| crystal | space group | case | theory | remark | result |
|---|---|---|---|---|---|
| Mo2IrNi | P4/mmm | - | PBEsol | - | density of states within about 0.2 eV of the Fermi level 0.722 states/eV per atom; mean Fermi velocity 4.156 10⁵ m/s; shear modulus (Hill average) 146.1 GPa; Young's modulus (Hill average) 377.3 GPa; elastic constant C11 405.4 GPa; elastic constant C12 259.1 GPa |
| WTa2VC3 | R3m | - | LDA | - | density of states within about 0.2 eV of the Fermi level 0.434 states/eV per atom |
| C54 TiSi2 | Fddd | - | MS-PBEl | - | density of states within about 0.2 eV of the Fermi level 0.353 states/eV per atom |
| Zr4SeS | P-6m2 | - | HSE03 | doubtful: the average over energy may be far from the value at the Fermi level itself, and can even change the other way | density of states within about 0.2 eV of the Fermi level 0.436 states/eV per atom |
| TiPd7 | Fm-3m | -1.5% biaxial strain in the (001) plane | SCAN+rVV10 | - | density of states within about 0.2 eV of the Fermi level 1.020 states/eV per atom |
| LiLuZn | P-62m | - | HISS | - | density of states within about 0.2 eV of the Fermi level 0.535 states/eV per atom |
| Ba2Zn2GeSn | P-6m2 | - | HSE06 | - | density of states within about 0.2 eV of the Fermi level 0.222 states/eV per atom |
| ScHf4Ti | Amm2 | (100) biaxial strain, ε = +1.2% | optB86b-vdW | - | density of states within about 0.2 eV of the Fermi level 0.770 states/eV per atom |
| Ti2SnN | P63/mmc | - | MS-B86bl | - | density of states within about 0.2 eV of the Fermi level 0.680 states/eV per atom |
| TaTi3 | I4/mmm | - | PBEsol | - | density of states within about 0.2 eV of the Fermi level 1.592 states/eV per atom; mean Fermi velocity 2.741 10⁵ m/s; Drude plasma energy (mean over directions) 5.344 eV; Drude plasma energy (in the basal plane) 5.045 eV; Drude plasma energy (along c) 5.896 eV; resistivity times mean free path, ρλ (mean over directions) 6.130 10⁻¹⁶ Ω m² |
| Ta2Pd | I4/mmm | - | N12 | - | density of states within about 0.2 eV of the Fermi level 0.873 states/eV per atom; mean Fermi velocity 3.947 10⁵ m/s |
| Ru6Ge2Si | P-6 | fixed Pd6Ge2Si cell | HSEsol | - | density of states within about 0.2 eV of the Fermi level 0.550 states/eV per atom |
| Ba3CoN2O | P4/mmm | - | PBEsol | - | density of states within about 0.2 eV of the Fermi level 0.418 states/eV per atom; spin polarisation near the Fermi level 73.21 %; shear modulus (Hill average) 29.38 GPa; Young's modulus (Hill average) 77.35 GPa; elastic constant C11 105.5 GPa; elastic constant C12 50.32 GPa |
| Cr6PdPtN2 | Fm-3m | - | PBEsol | - | density of states within about 0.2 eV of the Fermi level 1.380 states/eV per atom |
| ordered ZrS1.5Te0.5 | P3m1 | fixed Pt2S3Te cell | MGGAC | - | density of states within about 0.2 eV of the Fermi level 0.152 states/eV per atom |
| Hf2Au3Li | P4mm | fixed Hf2Au3Cu cell | LDA | - | density of states within about 0.2 eV of the Fermi level 0.502 states/eV per atom |
| Pd5Ag | P4/mmm | - | LDA | - | density of states within about 0.2 eV of the Fermi level 1.753 states/eV per atom |
| HfSn2 | Cmcm | (001) biaxial strain, ε = -2.25% | HSE06 | - | density of states within about 0.2 eV of the Fermi level 0.279 states/eV per atom; energy relative to the unstrained cell 10.54 meV/atom; mean in-plane stress, positive in tension -3.436 GPa |
| Ba2Zn4AlGaGe2 | Amm2 | - | PBEsol | - | density of states within about 0.2 eV of the Fermi level 0.366 states/eV per atom; shear modulus (Hill average) 39.17 GPa; Young's modulus (Hill average) 96.16 GPa; Poisson's ratio (Hill average) 0.228; longitudinal speed of sound in a polycrystal 4.259 km/s; transverse speed of sound in a polycrystal 2.530 km/s |
| KRbAuBr3F | Pm | - | optB88-vdW | - | density of states within about 0.2 eV of the Fermi level 0.422 states/eV per atom |
| NbRh2Al | P4/mmm | - | HSE06 | - | density of states within about 0.2 eV of the Fermi level 0.417 states/eV per atom; mean Fermi velocity 7.225 10⁵ m/s; shear modulus (Hill average) 115.8 GPa; Young's modulus (Hill average) 298.5 GPa; elastic constant C11 405.5 GPa; elastic constant C12 135.5 GPa |
| Y2PtPdP2 | P-6m2 | - | r2SCAN | - | density of states within about 0.2 eV of the Fermi level 0.359 states/eV per atom |
| Mo2CuAl | P4/mmm | fixed Ti2CuAl cell | HSE03 | - | density of states within about 0.2 eV of the Fermi level 0.427 states/eV per atom; mean Fermi velocity 5.720 10⁵ m/s |
| TiSeTe | C2/m | - | r²SCAN+rVV10 | - | density of states within about 0.2 eV of the Fermi level 0.282 states/eV per atom |